Simulation summary

As5Te7I (P1), Si substituting for As (site 1 of 5), 1 in 10 by DFT (LDA) (remark: doubtful: it includes the strain energy of another functional's geometry) -> ΔE_sub 0.32 eV
trigonal Ni1 Pd2 Sc3 Sn3 (P31m) by OFR2 -> D(E) averaged from about 0.4 eV below to about 0.4 eV above EF 0.372 states/eV per atom
orthorhombic Cd3 Hg3 Se8 Zn2 (Cmm2), neutral vacant Zn site (site 1 of 2), 32 atoms per supercell, pure elements as reference by PET-OMat-S (machine-learned potential) -> energy of formation 2.79 eV
monoclinic As1 Cs1 H2 (Cm), (010) surface plane, 5.9 Å thick film by DFT (r2SCAN) -> ionization potential 3.67 eV
BaPdP (P213), neutral Pd-on-P antisite, 24-atom cell, from the pure elements by DFT-PBEsol -> energy of formation 2.10 eV
Hf5ZrN5 (C2/m), neutral Hf vacancy (site 3 of 3), 33-atom cell, from the pure elements by DFT-PBEsol -> energy of formation 3.20 eV
tetragonal Ga1 Ir2 Si1 Sr2 (P4mm), neutral Ir-on-Ga antisite defect, 24-atom simulation cell by AM05 -> D(E) averaged from about 0.4 eV below to about 0.4 eV above EF 0.459 states/eV per atom
orthorhombic Ir1 Li1 Mg1 Zn1 (F222) by DFT (LDA) -> mean atomic volume 13.5 Å3/atom
tetragonal Al1 Ru2 Ta3 (P4/mmm) by DFT (LDA) (remark: doubtful: it includes the strain energy of another functional's geometry) -> formation energy per atom -0.21 eV atom⁻¹
orthorhombic F4 H2 Hf1 K2 (Amm2) by DFT-PBEsol -> Debye temperature (elastic) 352.9 K
orthorhombic CaTiO3 (Pnma) by HSEsol -> calculated smallest valence-to-conduction band gap at the same k-point 3.765 eV [lab value: smallest direct gap 3.5 eV (orthorhombic perovskite, Gamma-Gamma, approximate)]
hexagonal Cl1 H1 O1 Sr1 (P6_3mc), Te replacing Cl, sublattice concentration 1/8 by TPSS -> calculated largest spacing between adjacent energy levels near the Fermi level 3.684 eV, calculated energy of the lowest unoccupied state relative to the highest occupied state 0.000 eV
Ti3Ru (Fm-3m), (110) surface, 11.0 Å film by DFT (r2SCAN) -> average distance from each atom to its closest neighbor 2.641 Å, vertical distance between the film's topmost and bottommost nuclei 9.380 Å, shortest interatomic distance 2.520 Å
trigonal As1 Cu1 Mg1 (P3m1), (11-20) surface plane, 6.2 Å thick film by DFT (r2SCAN) -> surface energy γ 0.72 J/m^2
tetragonal Co5 Cu1 Ti2 (I4/mmm) by DFT-PBEsol -> magnetic moment per atom 0.39 Bohr magnetons per atom
trigonal Hf1 O4 Ti3 Zr4 (P3m1) by DFT-PBEsol -> formation energy per atom -1.81 eV atom⁻¹
cubic Au1 Mo1 Ti2 (Fm-3m) by DFT (r2SCAN) -> D(E) averaged from about 0.4 eV below to about 0.4 eV above EF 0.821 states/eV per atom
tetragonal Al4 Cd1 Ga1 In1 La1 (P4mm) by WC -> mean atomic volume 21.8 Å3/atom
Ti3Al (Pm-3n), Hg substituting for Al, 1 in 8 by OFR2 (remark: doubtful: it includes the strain energy of another functional's geometry) -> ΔE_sub 0.17 eV
tetragonal C3 Hf1 Ta1 V1 (I4mm), (100) surface plane, 6.3 Å thick film by PET-MAD-S 1.6 (machine-learned potential) -> surface energy γ 3.38 J/m^2
BaYIn2 (P4/mmm), Sr substituting for Ba, 1 in 8 by PET-OMat-S (machine-learned potential) -> ΔE_sub 0.02 eV
tetragonal Ca1 La2 Si2 (P4/mbm), neutral vacant Si site, 30-atom simulation cell by DFT (LDA) -> D(E) averaged from about 0.4 eV below to about 0.4 eV above EF 0.593 states/eV per atom
Sc4AgAl3 (Pmmm), neutral Sc-on-Al antisite (site 1 of 2), 32-atom cell, from the pure elements by rMS-RPBEl (remark: doubtful: it includes the strain energy of another functional's geometry) -> energy of formation 1.11 eV
tetragonal SrHfO3, Ir replacing Sr, sublattice concentration 1/6 by PBEsol+SOC (remark: doubtful: the moment doesn't fit the electron count, so bands are partly filled on this k-mesh) -> total spin moment per cell 2.554 μB, maximum site-projected spin moment 1.925 μB, largest magnitude of the atomic orbital moment μL 1.005 μB
hexagonal Co3 Ni3 Pt1 (P6_3/m) by DFT (r2SCAN) -> D(E) averaged from about 0.4 eV below to about 0.4 eV above EF 0.916 states/eV per atom, spin polarization near the Fermi level -68.13 %, maximum site-projected spin moment 2.040 μB
Ag2RhCl6 (R-3), neutral Rh vacancy, 36-atom cell by HSE06+D3(BJ) -> D(E) averaged from about 0.4 eV below to about 0.4 eV above EF 0.409 states/eV per atom
rhombohedral Ca1 Ga1 Rh1 Sr1 (R3m), (11-20) surface plane, 8.5 Å thick film by hybrid DFT (HSE06) -> calculated VBM–CBM gap 0.00 eV
monoclinic Au2 Pd1 Sn6 (C2/m), (100) surface plane, 15.1 Å thick film by hybrid DFT (HSE06) -> calculated VBM–CBM gap 0.00 eV
Heusler FeCo2Ga, Pb replacing Ga, sublattice concentration 1/8 by DFT (r2SCAN) -> ΔE_sub 2.52 eV
BeCd4Te5 (Imm2), neutral Cd vacancy (site 2 of 2), 30-atom cell by WC -> calculated largest spacing between adjacent energy levels near the Fermi level 0.917 eV, calculated energy of the lowest unoccupied state relative to the highest occupied state 0.000 eV
rhombohedral As1 Ga7 P6 (R3m), Zn replacing Ga (site 6 of 7), sublattice concentration 1/21 by hybrid DFT (HSE06) (remark: doubtful: it includes the strain energy of another functional's geometry) -> ΔE_sub 1.20 eV
triclinic Ge6 Si5 Sn5 (P1), neutral vacant Sn site (site 1 of 5), 32-atom simulation cell by hybrid DFT (HSE06) -> calculated energy of the lowest unoccupied state relative to the highest occupied state 0.000 eV